Formula, Theory, Remark, Thermochemical threshold at 0 K [eV]
dipolar dissociation (DD) channel e⁻ + SiOI → O⁻ + [SiI]⁺ + e⁻ (gas phase), PBE0-D3(BJ)//ωB97X-D3(BJ), not checked against measurements, 11.47
the gas-phase dissociative ionization e⁻ + HfF4(NHMe2) → HfF4⁺ + HNMe2 + 2 e⁻, r2SCAN-D4//ωB97X-D3(BJ), not checked against measurements, 14.91
gas-phase dissociative electron attachment e⁻ + ZnH(OiPr) → Zn(OiPr)⁻ + H, CCSD(T)//ωB97X-D3(BJ), not checked against measurements, 1.72
dipolar dissociation (DD) channel e⁻ + NH2Br → Br⁻ + [NH2]⁺ + e⁻ (gas phase), PBE0-D3(BJ)//ωB97X-D3(BJ), not checked against measurements, 9.97